DFT results

Ca2NpO5 (Cmcm, #63) by r2SCAN meta-GGA -> electron mass parallel to the a-axis 1.8 m_0
Sc4GeSe3 (I4/mmm, #139) by r2SCAN meta-GGA -> B0 85 GPa
SnS (Cmcm) by r²SCAN+rVV10 (remark: elastically unstable) -> elastic stiffness C11 57.7 GPa, elastic stiffness C12 4.7 GPa, elastic stiffness C13 11.5 GPa, elastic stiffness C22 22.7 GPa, elastic stiffness C23 3.8 GPa, elastic stiffness C33 67.8 GPa
Ca2MoO4 (Pbca, #61) by r²SCAN+U -> largest sphere-integrated spin magnetisation 1.06 μ_B, mean spin-splitting energy over the uppermost 1 eV of the occupied bands 0.018 eV, average spin splitting in the lowest 1 eV of unoccupied states 0.038 eV, altermagnetic stabilisation energy, min E_other − min EAM 0.2 meV per magnetic atom